Calculated properties

r2SCAN+U gives Mn2O4Sn (space group Imma) a constant-volume specific heat capacity at 298 K of 0.475 J/g·K.